Simulation summary

[DFT (r2SCAN)] InAl2NSb2 (space group #8): mean distance from the Al site to its first shell of neighbours = 1.818 Å